an isolated pair of neutral Ar and As atoms, lowest electronic state found, head-on collision, by centre-of-mass energy by scalar-relativistic CCSD(T) (remark: not checked against measurements) => closest-approach distance at 1 eV 2.537 Å, closest-approach distance at 3 eV 2.051 Å, closest-approach distance at 10 eV 1.618 Å, closest-approach distance at 30 eV 1.325 Å, closest-approach distance at 100 eV 1.024 Å, closest-approach distance at 300 eV 0.751 Å
free pair of neutral zirconium and niobium atoms, lowest electronic state found, head-on collision, vs. center-of-mass energy by scalar-relativistic ωB97M-V (remark: not checked against measurements) => closest-approach distance at 1000 eV 0.656 Å, closest-approach distance at 3000 eV 0.4681 Å
free pair of neutral zirconium and antimony atoms, lowest electronic state found, head-on collision, vs. center-of-mass energy by scalar-relativistic MP2 (remark: not checked against measurements; less sure, as one determinant describes the pair poorly) => closest-approach distance at 3 eV 1.951 Å, closest-approach distance at 10 eV 1.777 Å
an isolated pair of neutral Pd and Cd atoms, lowest electronic state found, head-on collision, by centre-of-mass energy by scalar-relativistic CCSD(T) (remark: not checked against measurements) => closest-approach distance at 1 eV 2.047 Å, closest-approach distance at 3 eV 1.921 Å, closest-approach distance at 10 eV 1.717 Å, closest-approach distance at 30 eV 1.490 Å, closest-approach distance at 100 eV 1.211 Å, closest-approach distance at 300 eV 0.952 Å
free pair of neutral magnesium and selenium atoms, lowest electronic state found, head-on collision, vs. center-of-mass energy by scalar-relativistic CCSD(T) (remark: not checked against measurements) => closest-approach distance at 1000 eV 0.4678 Å, closest-approach distance at 3000 eV 0.3088 Å
an isolated pair of neutral Ne and Al atoms, lowest electronic state found, head-on collision, by centre-of-mass energy by scalar-relativistic ωB97M-V (remark: not checked against measurements) => closest-approach distance at 1000 eV 0.3343 Å, closest-approach distance at 3000 eV 0.2021 Å
free pair of neutral boron and manganese atoms, lowest electronic state found, head-on collision, vs. center-of-mass energy by scalar-relativistic CCSD(T) (remark: not checked against measurements) => closest-approach distance at 3 eV 1.304 Å, closest-approach distance at 10 eV 1.103 Å, closest-approach distance at 100 eV 0.686 Å, closest-approach distance at 300 eV 0.4981 Å, closest-approach distance at 1000 eV 0.3114 Å, closest-approach distance at 3000 eV 0.1899 Å
an isolated pair of neutral Fe and Cd atoms, lowest electronic state found, head-on collision, by centre-of-mass energy by scalar-relativistic MP2 (remark: not checked against measurements) => closest-approach distance at 3000 eV 0.4333 Å
free pair of neutral beryllium and magnesium atoms, lowest electronic state found, head-on collision, vs. center-of-mass energy by scalar-relativistic LDA (remark: not checked against measurements) => closest-approach distance at 1000 eV 0.219 Å, closest-approach distance at 3000 eV 0.1169 Å
free pair of neutral potassium and lutetium atoms, lowest electronic state found, head-on collision, vs. center-of-mass energy by scalar-relativistic Hartree-Fock (remark: not checked against measurements) => closest-approach distance at 1 eV 2.674 Å, closest-approach distance at 3 eV 2.274 Å, closest-approach distance at 10 eV 1.829 Å, closest-approach distance at 30 eV 1.459 Å, closest-approach distance at 100 eV 1.103 Å, closest-approach distance at 300 eV 0.837 Å
free pair of neutral osmium and bismuth atoms, lowest electronic state found, head-on collision, vs. center-of-mass energy by scalar-relativistic MP2 (remark: not checked against measurements) => closest-approach distance at 300 eV 1.053 Å
free pair of neutral zirconium and lead atoms, lowest electronic state found, head-on collision, vs. center-of-mass energy by scalar-relativistic CCSD(T) (remark: not checked against measurements; lacks spin-orbit coupling, which matters here; less sure, as one determinant describes the pair poorly) => closest-approach distance at 10 eV 1.829 Å
free pair of neutral aluminum and tin atoms, lowest electronic state found, head-on collision, vs. center-of-mass energy by scalar-relativistic Hartree-Fock (remark: not checked against measurements) => closest-approach distance at 1000 eV 0.537 Å
free pair of neutral magnesium and xenon atoms, lowest electronic state found, head-on collision, vs. center-of-mass energy by scalar-relativistic r2SCAN (remark: not checked against measurements) => closest-approach distance at 1 eV 2.637 Å, closest-approach distance at 3 eV 2.200 Å, closest-approach distance at 10 eV 1.784 Å, closest-approach distance at 30 eV 1.428 Å, closest-approach distance at 100 eV 1.053 Å, closest-approach distance at 300 eV 0.789 Å
an isolated pair of neutral Li and Cr atoms, lowest electronic state found, head-on collision, by centre-of-mass energy by scalar-relativistic Hartree-Fock (remark: not checked against measurements) => closest-approach distance at 1000 eV 0.2577 Å, closest-approach distance at 3000 eV 0.1445 Å
an isolated pair of neutral V and Ag atoms, lowest electronic state found, head-on collision, by centre-of-mass energy by scalar-relativistic ωB97M-V (remark: not checked against measurements) => closest-approach distance at 1000 eV 0.601 Å, closest-approach distance at 3000 eV 0.417 Å